Calculated properties

When neutral Ar at an interstitial site (Arᵢ) in Th3P4-type La₃Te₄ (28-atom supercell, Te-rich conditions) is calculated with r2SCAN, the formation enthalpy is 4.10 eV.

We ran r2SCAN on a neutral Rh monovacancy (V_Rh) in Ag₇Rh [Fm-3m, #225] (32-atom supercell, Ag-rich conditions) and found that its formation enthalpy is 1.10 eV.